Computed values

GFN1-xTB (tight binding) predicts that Sn$_{3}$Si$_{5}$ (space group P$\bar{4}$3m) ([111] axis strained uniaxially by +2.4%) has a min. optical phonon freq. at Γ (imag. as negative) of 45.84 cm-1.

DFT-PBEsol gives MnAg$_{2}$N$_{2}$ (space group P$\bar{3}$m1) a min. optical phonon freq. at Γ (imag. as negative) of -101.5 cm-1.

DFT-PBEsol gives HZO (space group P$\bar{4}$m2) a min. optical phonon freq. at Γ (imag. as negative) of 98.36 cm-1, a mean high-frequency relative permittivity of 5.365, a n$_{∞}$ (orientational average) of 2.316 and a linear birefringence (e-ray index minus o-ray index) of -0.115.

SevenNet-0 (machine-learned potential) predicts that epsilon-iron monosilicide (space group P2$_{1}$3) ([111] axis strained uniaxially by -0.8%) has a min. optical phonon freq. at Γ (imag. as negative) of 111.7 cm-1.